[r2SCAN] MnTiNbSe4 (#1): N(EF) = 0.13 per eV per atom
[r2SCAN] Ta2Nb3Mo2 (C2/m) (remark: metallic, and in good metals electrons carry most of the heat): Pugh ratio (K/G) = 3.48, longitudinal elastic wave velocity (vl) = 5.00 km/s, transverse elastic wave velocity vt = 2.28 km/s, mean sound velocity vm = 2.57 km/s, Debye temperature θD = 296 K, glass limit of κ_lat = 0.80 W/(m·K)
[r2SCAN] PbCd(BO3)2 (#148): calculated direct gap Eg^dir = 2.37 eV, bandgap calculated with spin–orbit coupling (SOC) = 1.79 eV
[r2SCAN] Ac2PuN4 (I4/mmm): Ac 6d partial density of states at the Fermi level per eV per Ac atom = 0.056, Ac 5f partial density of states at the Fermi level per eV per Ac atom = 0.013, Pu 6d partial density of states at the Fermi level per eV per Pu atom = 0.032, Pu 5f partial density of states at the Fermi level per eV per Pu atom = 1.43, N 2p partial density of states at the Fermi level per eV per N atom = 0.069
[r2SCAN+rVV10] Tl2TaCl4F2 (#12): mean atoms-in-molecules (AIM) basin volume for Tl = 29.0 Å3, mean atoms-in-molecules (AIM) basin volume for Ta = 11.5 Å3, mean atoms-in-molecules (AIM) basin volume for Cl = 28.2 Å3, mean atoms-in-molecules (AIM) basin volume for F = 16.2 Å3
[r2SCAN+U] NaV3F10 (C2/c): magnetic moment per atom = 0.43 μB/atom
[HSE06] Li3Fe2(PO4)2F2 (P-1): calculated band gap Eg = 1.26 eV
[r2SCAN] Hf6ZrIn (#38): DOS at the Fermi level (SOC included) = 0.82 per eV per atom
[r2SCAN] HfV4S8 (#194): ⟨q_Bader⟩(Hf) = 2.20 e, ⟨q_Bader⟩(V) = 1.41 e, ⟨q_Bader⟩(S) = -0.98 e
[r2SCAN] La3Ge4Si2 (C2/m): cell volume per atom = 23.3 Å^3/atom
[r2SCAN] Sc3Zr2TaN6 (#12): real part of the dielectric function at 633 nm = -8.2, optical dielectric constant (imaginary part, 633 nm) = 2.4
[r2SCAN] HfCr3Ge2 (#194): Js = 0.25 T, electron spin polarisation at εF = -99 %
[r2SCAN+rVV10] Tl2PaPuSe4 (P2/m): intraband plasma frequency = 0.89 eV, vF,rms = 1.71 ×10⁵ m/s, resistivity–mean free path product (ρλ) = 111 ×10⁻¹⁶ Ω m², plasma frequency along the direction where it is lowest = 0.02 eV, plasma frequency along the direction where it is highest = 1.39 eV, ρ × λ (best axis) = 47.1 ×10⁻¹⁶ Ω m²
[r2SCAN] CeVO4Cl (#12): density of states effective mass for electrons = 16 m_e, Nc at 300 K = 1.6e+21 cm⁻³, CB1–CB2 separation = 0.00 eV, hole effective mass = 2.0 m_e, m*_DOS,h = 8.6 m_e, valence-band effective DOS at 300 K = 6.3e+20 cm⁻³
[r2SCAN] Ca2Zn12Ga5 (#166): absorption cross section per unit volume of a small sphere in water from 400 to 700 nm = 7.5 μm²/μm³, absorption cross section per unit volume of a small sphere in water from 700 to 1350 nm = 2.3 μm²/μm³
[r2SCAN] La2YRhO6 (#14): formation energy per atom = -3.05 eV/atom